Simulation summary

formula  space group  case  method  result  experiment
KTlLa4O4Te3  I4mm  -  DFT (PBEsol)  shear elastic modulus 22 GPa; Young's modulus E 56 GPa  -
K3Ta3Si2O13  P-62m  (0001) surface plane  r2SCAN meta-GGA  E_vac − E_VBM 6.07 eV  -
YBiO  P4/nmm  -  r2SCAN meta-GGA  E_form -2.34 eV atom⁻¹  -
MoO3  P213  -  r2SCAN+U  density ρ 3.47 g/cc; energy relative to competing phases 28 meV/atom  MoO3 (rhombic, Pnma): density = 4.7 g/cm³